MoPdCoNiGe2 (#99), (1+1) SL
functional: AM05
remark: doubtful: it includes the strain energy of another functional's geometry
formation enthalpy: -0.3 eV per atom

Hf4Cr2ZnCd (#47), (1+1) SL
functional: PBEsol
formation enthalpy: 0.0 eV per atom

MgCdSe2 (P4/mmm)
functional: r2SCAN
formation enthalpy: -1.0 eV per atom

Sc2Mn2CoAl (C2/m)
functional: PET-OMat-S (machine-learned potential)
formation enthalpy: -0.3 eV per atom

Cs2PdBi2 (Cmcm)
functional: SG4
formation enthalpy: -0.4 eV per atom

LaNiCu2 (#160)
functional: OFR2
remark: doubtful: it includes the strain energy of another functional's geometry
formation enthalpy: -0.2 eV per atom

TiIr2Cu (#123)
functional: PBEsol
formation enthalpy: -0.5 eV per atom

Hf2NiCu3AlGa (#156), (2+2) SL
functional: PET-OMat-S (machine-learned potential)
formation enthalpy: -0.4 eV per atom

Nb2Mo4Co3Ru3 (Pmm2), 1 + 1 superlattice
functional: PBEsol
formation enthalpy: 0.1 eV per atom

AgRuRh2Co2 (#6), (2+2) SL
functional: PBEsol
formation enthalpy: 0.2 eV per atom

boron monoselenide, 2D sheet
functional: MS-B86bl
remark: doubtful: it includes the strain energy of another functional's geometry
formation enthalpy: -0.2 eV per atom

MgCdC3 (#10), (1+1) SL
functional: WC
remark: doubtful: it includes the strain energy of another functional's geometry
formation enthalpy: 0.6 eV per atom

NaLiPbGeBr3Cl3 (#146), (1+1) SL
functional: rSCAN
remark: doubtful: it includes the strain energy of another functional's geometry
formation enthalpy: -1.4 eV per atom

CoNiPt2 (#47), (1+1) SL
functional: r2SCAN
remark: doubtful: it includes the strain energy of another functional's geometry
formation enthalpy: -0.1 eV per atom

NaLiTa2O6 (#146), (2+2) SL
functional: SevenNet-l3i5 (machine-learned potential)
formation enthalpy: -2.7 eV per atom

Ti2ZnN (#63)
functional: r2SCAN
formation enthalpy: -1.2 eV per atom

ZnInPO (#26)
functional: PBEsol
formation enthalpy: -0.7 eV per atom

Hf2Sc4CuAu (Pmmm), 1 + 1 superlattice
functional: BEEF-vdW
formation enthalpy: -0.2 eV per atom

NiAs-type aluminum phosphide
functional: HSE06
formation enthalpy: -0.4 eV per atom
measured: AlP (F-43m): formation enthalpy = -166.5 kJ/mol (single crystal, 298 K)

RbHSO3 (#2)
functional: r2SCAN
formation enthalpy: -1.5 eV per atom

Cs2PdBiSb (#12), (2+2) SL
functional: SevenNet-0+D3(BJ) (machine-learned potential)
remark: doubtful: it relaxed to a cell whose proportions differ from the given one's by over 8%
formation enthalpy: -0.4 eV per atom

SrAgBiS3 (#11)
functional: LDA
remark: doubtful: it includes the strain energy of another functional's geometry
formation enthalpy: -1.0 eV per atom

BaCaCuZn4Ge3 (#25), (1+1) SL
functional: PET-OMAD-S (machine-learned potential)
formation enthalpy: -0.3 eV per atom

Zn2VS4 (#82)
functional: r2SCAN
formation enthalpy: -0.9 eV per atom

Sc6BC (P2/m), 1 + 1 superlattice
functional: PBEsol
formation enthalpy: -0.1 eV per atom

HfSnTe4 (#156), (2+2) SL
functional: r2SCAN
formation enthalpy: -0.6 eV per atom

WPd2Au (#166)
functional: PET-OMAD-S (machine-learned potential)
formation enthalpy: 0.0 eV per atom

SrCuP (P-6m2)
functional: HSE06
formation enthalpy: -0.9 eV per atom

MoWRhCo (#47), (2+2) SL
functional: r2SCAN+rVV10
formation enthalpy: 0.0 eV per atom

TmPtSb (#216)
functional: r2SCAN
formation enthalpy: -1.1 eV per atom

Sc3GeS2 (#71)
functional: SevenNet-0 (machine-learned potential)
formation enthalpy: -1.6 eV per atom

Ga2Se2S (#109)
functional: r2SCAN
formation enthalpy: -0.7 eV per atom